r2SCAN gives one incorporated water molecule, molecular or as an OH pair, in amorphous Ga-Zn-O with atomic ratio Ga:Zn = 5:1 (charge 0, as a whole molecule, with O bonded to Ga at 2.14 Å) (remark: a learned potential made the glass) a harmonic frequency of the defect's highest localized mode with the host clamped of 3636 cm^-1 and an atoms-in-molecules (AIM) charge on that oxygen atom of -1.24 e.
r2SCAN+rVV10 gives a slab model of the orthorhombic Pca21 HfO$_{2}$ (011) surface (free-standing, 8 cation layers) (polar c direction, ε$_{∥}$ = -3% (biaxial), each 35 Å² cell carrying 1 extra OH⁻ on its positive surface and 1 extra H⁺ on its negative surface) (remark: not checked against measurements; the bare film is only metastable; it may have no barrier to the lower form; sensitive to the arrangement of H; only metastable) a change in ionization potential relative to the bare film (from the bulk VBM, averaged over both surfaces) of -0.51 eV.
HSE06 gives Zn on Hf's site in HfSiO4 [I41/amd] (net spin 1 μB at charge +1 and 0 μB at charge 0) (remark: the same atoms are lower as another defect) a mass-weighted displacement ΔQ between charge states +1 and 0 of 3.29 amu^½ Å and a max. atomic displacement, +1/0 of 0.23 Å.
r2SCAN+rVV10 on rescaled r2SCAN geometries predicts that the bound B–vacancy pair, with the vacancy on the Si site, in cobalt disilicide (CoSi$_{2}$) [Fm$\bar{3}$m] (B coordinated by 4 Co and 3 Si) (remark: not checked against measurements; the lowest interstitial has a host atom off its site, which may take a high barrier to reach; in the undisturbed crystal it would dissolve less, bind to vacancies much more strongly and perhaps move faster) has an E$_{b}$ of interstitial B to the vacancy (no ZPE, E$_{b}$ > 0 for attraction) of 1.31 eV and a trapping energy of interstitial boron at the vacancy (positive if trapping is favourable, including r2SCAN zero-point energy) of 1.30 eV.
DD-r2SCAN + one-dimensional multiphonon theory with HSE06 coupling predicts that O on N's site next to interstitial H in wurtzite AlN [P63mc] (net spin 1 μB at charge +1 and 0 μB at charge 0) (remark: one charge is never the lowest (negative U); such values missed their lab check badly, and real capture can be far faster) has a direct multiphonon hole capture cross-section at 300 K, charge state 0 of 3.3e-16 cm².
rev-vdW-DF2 gives the band of the bend of NH bonded to two Si (mixed with the bend of CH bonded to two C and Ru; 2 modes per cell) at the reacting site after the step N-H* + Ru(EtCp)(dmpd) → N-Ru(EtCp)* + Hdmpd (dmpd = 2,4-dimethylpentadienyl) on (0001) face of beta-Si$_{3}$N$_{4}$ carrying 6.0 NH$_{2}$ sites and 6.0 NH sites per nm² (lateral cell size 1.5 nm²) (remark: not checked against measurements; the product may have lower forms) an integrated IR absorption intensity per cell, polarised along the surface normal of 4.9 km/mol.
r2SCAN on HSE06 geometries predicts that Ga on Al's site next to interstitial Cu in α-Al2O3 [R-3c] (charge +3, spin 1, about C1 symmetry, nucleus: Cu with 6 O at 1.90 to 1.92 Å and 1 Al at 2.28 Å, part of the defect and with the most spin) (remark: not checked against measurements) has a ⁶³Cu NQCC (eQV_zz/h) of 3.81 MHz.
PBE0-D3(BJ) on r2SCAN+rVV10 geometries gives the reaction P=O + H2 → P(H)-OH of one molecule with one P=O bond in BPSG dielectric containing three boron and two phosphorus atoms per 14 silicon atoms (represented by Si$_{28}$B$_{6}$P$_{4}$O$_{75}$) (at one 1.46 Å bond picked for a low transition state, with the attacked P bonded to O at 1.46, O at 1.55, O at 1.57 and O at 1.57 Å, and the double bond's O to 1 P) (remark: the same calculation in r2SCAN+rVV10 missed its lab check on reaction energies; the glass is a bond-switching model) a ΔE$_{r}$ with respect to the isolated gas molecule and the empty glass host (exothermic if < 0) of 0.99 eV.
RPBE//rev-vdW-DF2 predicts that the reaction Al(C$_{2}$H$_{5}$)$_{3}$* → Al(C$_{2}$H$_{5}$)$_{2}$* + C$_{2}$H$_{5}$* on Al/Sc-terminated Al$_{3}$Sc(111) precovered with 5.2 I per nm² (simulation cell of 1.16 nm² in the surface plane) (remark: the saddle has no imaginary mode on a rigid slab; the reactant is unbound in this method, so this means little) has a forward barrier E$_{a}$,fwd, referenced to the adsorbed reactant of 0.66 eV.
PBEsol predicts that Ar randomly substituted for Ta in tantalum (Ta) [Im$\bar{3}$m] (3.0 defects per 100 lattice sites) (remark: many defects may have changed form on relaxing) has a smallest nearest-neighbour separation between argon atoms of 2.58 Å, a minimum interatomic distance r$_{min}$ for Ar-Ta pairs of 2.51 Å and a smallest nearest-neighbour separation between tantalum atoms of 2.68 Å.
r2SCAN ΔSCF predicts that B incorporated on the Be sublattice paired with Li incorporated on the Be sublattice in wurtzite beryllium oxide (charge 0, atom: O with 1 B at 1.45 Å, 2 Be at 1.66 to 1.67 Å and 1 Li at 1.86 Å, 1.4 Å from the defect) (remark: such values missed their lab check) has an O 1s binding energy shift with respect to the pristine bulk of 0.42 eV, an initial-state component of the oxygen 1s XPS chemical shift, referenced to the defect-free host of 0.34 eV and a final-state relaxation contribution to the O 1s BE shift from the perfect-lattice value of 0.08 eV.
r2SCAN gives an O atom (bonded to 4 Zn; 3.52 Å from the defect) at interstitial H (charge +1; as a hydroxyl; nearest metals Zn at 2.4 Å, Zn at 2.5 Å, Zn at 2.6 Å, Zn at 2.8 Å and Zn at 2.8 Å) in amorphous gallium zinc oxide with an atomic Ga:Zn ratio of 1:5 (remark: such values missed their lab check; a learned potential made the glass) a C_Q(¹⁷O) of -0.55 MHz and an asymmetry parameter η of the electric field gradient tensor of 0.79.
CCSD(T)//ωB97X-D3(BJ) gives the gas-phase dissociative electron attachment e⁻ + LaCl3(SMe2) → LaCl2(SMe2) + Cl⁻ (remark: not checked against measurements) a 0 K thermochemical threshold energy of 2.02 eV.
HSEsol predicts that Ca incorporated on the Y sublattice paired with Hf incorporated on the Y sublattice in bixbyite yttrium oxide (ground-state structure at each charge state q) (remark: the supercell may bias an open shell's anisotropy; unreliable, as a carrier is only weakly bound; not checked against measurements) has a min. slope of formation energy vs. (001) biaxial tensile strain across orientational variants of the defect, q = -1, E$_{F}$ = VBM of 22 meV/%, a (dE_f/dε_∥)_max over orientations, (001) biaxial strain, tension positive, q = -1, E$_{F}$ = E$_{VBM}$ of 32 meV/%, a strain derivative of the defect formation energy for uniaxial stress along [110] (tensile strain positive), charge state -1, E$_{F}$ at the VBM, minimum over defect orientations of -4 meV/% and a max. dE_f/dε over orientations (uniaxial stress ∥ [110], tensile ε > 0, q = -1, E$_{F}$ = E$_{VBM}$) of 26 meV/%.
RPBE//rev-vdW-DF2 predicts that the SiCl$_{4}$* → SiCl$_{3}$* + Cl* step on Co/Si-terminated CoSi(100) carrying 0.6 preadsorbed 1,4-diisopropyl-1,4-diazabutadiene (iPr-dad) ligands per nm² (1.56 nm² cell, iPr-dad: 1,4-diisopropyl-1,4-diazabutadiene) (remark: DFT didn't follow the whole path; the reactant is unbound in this method, so this means little) has a forward barrier E$_{a}$,fwd, referenced to the adsorbed reactant of 0.54 eV.
rev-vdW-DF2//r2SCAN+rVV10 gives the reaction La(CH3CN)2* + 3 F* → La vacancy + LaF3(CH3CN)2(g) at a top La atom (originally bonded to 9 F) on LaF$_{3}$ (0001) (lateral cell area of 1.33 nm²) (remark: not checked against measurements; a state may be metastable) an energy cost of releasing the etch product from the surface into the gas phase of 4.45 eV.